DFT results

r2SCAN+rVV10 run on cubic Ba1 Bi3 (Pm-3m, #221) finished: density = 9.52 g/cm³, energy above competing phases = 47 meV/atom, cohesive energy = 3.03 eV/atom, states at Fermi level = 0.51 per eV per atom